| crystal | system | method | remark | ionisation energy [eV] |
|---|---|---|---|---|
| InGaSe2 | nanosheet | r²SCAN+D3(BJ) | doubtful | 6.12 |